When Au2IrRuLa6 [P2_1/c, no. 14] is calculated with r2SCAN meta-GGA, the resistivity × MFP, worst axis is 36.5 ×10⁻¹⁶ Ω m².

We ran r2SCAN meta-GGA on Pb3Sr5 [I4/mcm, no. 140] and found that its resistivity × MFP, worst axis is 298 ×10⁻¹⁶ Ω m².

We ran r2SCAN meta-GGA on CaSc5In3 [P63/mcm] and found that its resistivity × MFP, worst axis is 53.3 ×10⁻¹⁶ Ω m² and its current spin polarization is 22 %.

When Ga3NiZr3 [C2/m, no. 12] is calculated with r2SCAN meta-GGA, the resistivity × MFP, worst axis is 34.2 ×10⁻¹⁶ Ω m².

When CuSc6S4 [Cmcm] is calculated with r2SCAN meta-GGA, the resistivity × MFP, worst axis is 36.6 ×10⁻¹⁶ Ω m².

We ran r2SCAN meta-GGA on Ir2Ca2B [Immm, no. 71] and found that its resistivity × MFP, worst axis is 49.8 ×10⁻¹⁶ Ω m².

We ran r2SCAN meta-GGA on Pt4Mg3Y2 [P2_1/c, no. 14] and found that its resistivity × MFP, worst axis is 25.2 ×10⁻¹⁶ Ω m².

We ran r²SCAN+rVV10 on Bi2IrBa [Cmcm, no. 63] and found that its resistivity × MFP, worst axis is 59.7 ×10⁻¹⁶ Ω m².

When SnRhNiLaSb [P4/nmm, no. 129] is calculated with r2SCAN meta-GGA, the resistivity × MFP, worst axis is 21.1 ×10⁻¹⁶ Ω m².

We ran r2SCAN meta-GGA on MgPd14Pt [P4/mmm] and found that its resistivity × MFP, worst axis is 9.55 ×10⁻¹⁶ Ω m² and its current spin polarization is 0.0 %.

We ran r2SCAN meta-GGA on Ni2Si3 [P63/mmc] and found that its resistivity × MFP, worst axis is 16.0 ×10⁻¹⁶ Ω m².

When Pt5Sr2B4 [C2/m, no. 12] is calculated with r2SCAN meta-GGA, the resistivity × MFP, worst axis is 55.1 ×10⁻¹⁶ Ω m².